Calculations on trigonal Ca$_{2}$Pd$_{6}$Sn (space group No. 164) with PET-MAD-S 1.6 (machine-learned potential) yield a lowest optical phonon frequency at Γ (imaginary shown as negative) of 65.94 1/cm.

Calculations on rhombohedral Ir$_{2}$CuAl$_{4}$ (space group No. 166) with PBEsol yield a lowest optical phonon frequency at Γ (imaginary shown as negative) of 70.82 1/cm.

With PET-OMat-S (machine-learned potential), we obtain for tetragonal YRh$_{2}$Zn$_{4}$ (space group No. 136) a lowest optical phonon frequency at Γ (imaginary shown as negative) of 36.90 1/cm.

Calculations on cubic Mg$_{2}$NbIr (space group No. 216) with PBEsol yield a lowest optical phonon frequency at Γ (imaginary shown as negative) of 141.5 1/cm.